Computed values

crystal & space group & method & result \\
\hline
Ca$_{5}$GaSi$_{2}$ & #140 & DFT (r2SCAN) & field gradient Vzz (Ga) -3.60 ×10²¹ V/m²; field gradient's asymmetry (Ga) 0.00; quadrupole coupling size (Ga) 14.9 MHz; highest NQR line (Ga) 7.45 MHz \\
CIrSr$_{2}$ & #71 & r²SCAN+rVV10 & field gradient Vzz (Ir) -89.5 ×10²¹ V/m²; field gradient's asymmetry (Ir) 0.01 \\
AgAuLa$_{2}$ & #11 & DFT (r2SCAN) & field gradient Vzz (Au) 10.5 ×10²¹ V/m²; field gradient's asymmetry (Au) 0.77; quadrupole coupling size (Au) 139 MHz; highest NQR line (Au) 76.0 MHz \\
As$_{2}$Au$_{2}$Cs$_{3}$Na & #6 & r²SCAN+rVV10 & field gradient Vzz (Au) -52.0 ×10²¹ V/m²; field gradient's asymmetry (Au) 0.12 \\
Ge$_{2}$In$_{3}$IrSc$_{3}$ & #189 & DFT (r2SCAN) & field gradient Vzz (Ir) 4.30 ×10²¹ V/m²; field gradient's asymmetry (Ir) 0.00 \\
GaGeIr$_{2}$Mn$_{2}$Ti$_{2}$ & #115 & DFT (r2SCAN) & field gradient Vzz (Ir) -6.39 ×10²¹ V/m²; field gradient's asymmetry (Ir) 0.60 \\
C15 EuPt$_{2}$ & - & DFT (r2SCAN) & field gradient Vzz (Pt) -24.4 ×10²¹ V/m²; field gradient's asymmetry (Pt) 0.00 \\
AuNi$_{2}$Ta & #119 & DFT (r2SCAN) & field gradient Vzz (Ta) 7.69 ×10²¹ V/m²; quadrupole coupling size (Ta) 589 MHz; highest NQR line (Ta) 126 MHz; field gradient Vzz (Au) -8.74 ×10²¹ V/m²; field gradient's asymmetry (Au) 0.00 \\
In$_{6}$IrSr$_{2}$ & #164 & DFT (r2SCAN) & field gradient Vzz (Ir) -7.53 ×10²¹ V/m²; field gradient's asymmetry (Ir) 0.00 \\
FrGdHgSe$_{3}$ & #63 & r²SCAN+rVV10 & field gradient Vzz (Hg) -19.0 ×10²¹ V/m²; field gradient's asymmetry (Hg) 0.23; quadrupole coupling size (Hg) 178 MHz; highest NQR line (Hg) 89.8 MHz \\
Ba2AuIn3Ga4 & P-4m2 & DFT (r2SCAN) & field gradient Vzz (Au) -6.85 ×10²¹ V/m²; field gradient's asymmetry (Au) 0.00 \\
IrNi$_{2}$Ta$_{2}$ & #127 & DFT (r2SCAN) & field gradient Vzz (Ta) 4.63 ×10²¹ V/m²; field gradient's asymmetry (Ta) 0.96; highest NQR line (Ta) 68.5 MHz \\
Ti4Mn3Ir & Pmmm & DFT (r2SCAN) & field gradient Vzz (Ir) 15.5 ×10²¹ V/m²; field gradient's asymmetry (Ir) 0.00; quadrupole coupling size (Ir) 306 MHz; highest NQR line (Ir) 153 MHz \\
BaCa2Au & Cmcm & DFT (r2SCAN) & field gradient Vzz (Ba) -8.65 ×10²¹ V/m²; field gradient's asymmetry (Ba) 0.27; quadrupole coupling size (Ba) 49.3 MHz; highest NQR line (Ba) 25.0 MHz; field gradient Vzz (Ca) -0.43 ×10²¹ V/m²; field gradient's asymmetry (Ca) 0.65 \\
IrRhTi$_{2}$ & #65 & DFT (r2SCAN) & field gradient Vzz (Ir) 5.76 ×10²¹ V/m²; field gradient's asymmetry (Ir) 0.35; quadrupole coupling size (Ir) 114 MHz; highest NQR line (Ir) 57.9 MHz \\
Ge$_{6}$Os$_{7}$U$_{4}$ & #229 & DFT (r2SCAN) & field gradient Vzz (Ge) 0.15 ×10²¹ V/m²; quadrupole coupling size (Ge) 0.691 MHz; highest NQR line (Ge) 0.115 MHz \\